{"formula": "bare Cu(111)", "case": "ordered monolayer of the carboxylic acid C12H25NO2 (R-COOH → RCOO* + ½ H2, R = 11-aminoundecyl), 5.21 molecules per nm², 2 per cell", "xc": "r2SCAN+rVV10 on rev-vdW-DF2 geometries", "remark": "this kind of calculation missed its lab check; such changes were mostly too negative", "Φ_coated − Φ_uncoated [eV]": -0.73}
{"formula": "pristine m-HfO2(001)", "case": "ordered monolayer of the phosphonic acid C18H39O3P (R-PO(OH)2 → RPO3H* + H*, R = octadecyl, H* on a surface anion), coverage 3.79 molecules nm⁻², 1 per surface cell", "xc": "BEEF-vdW on rev-vdW-DF2 geometries", "remark": "this kind of calculation missed its lab check; such changes were mostly too negative", "surface-dipole contribution to the work function change on coating (vacuum-level step, no band bending) [eV]": -1.49}
{"formula": "adsorbate-free α-Al2O3(0001)", "case": "ordered monolayer of the sulfonic acid C18H38O3S (R-SO3H → RSO3* + H*, R = octadecyl, H* on a surface anion), coverage 3.41 molecules nm⁻², 2 per surface cell", "xc": "rev-vdW-DF2", "remark": "this kind of calculation missed its lab check; such changes were mostly too negative", "surface-dipole contribution to the work function change on coating (vacuum-level step, no band bending) [eV]": -0.13}
{"formula": "bare Mo(110)", "case": "ordered monolayer of the thiol C12H10S (R-SH → RS* + ½ H2, R = biphenyl-4-yl), 4.77 molecules per nm², 2 per cell", "xc": "BEEF-vdW on rev-vdW-DF2 geometries", "remark": "this kind of calculation missed its lab check; such changes were mostly too negative", "Φ_coated − Φ_uncoated [eV]": -1.49}